{"formula": "monoclinic HfO2", "case": "Al–W complex (Al_Hf–W_Hf), charge -1, spin 1, about C1 symmetry, nucleus: Hf with 7 O at 2.02 to 2.32 Å, 3.35 Å from the atom with the most spin", "xc": "HSE06 hybrid DFT", "remark": "hardly checked against measurements for such a metal; the isotropic part lacks core polarization", "isotropic hyperfine coupling constant of ¹⁷⁷Hf [MHz]": 5.85, "¹⁷⁷Hf anisotropic hyperfine parameter b (A∥ = a + 2b) [MHz]": -0.18}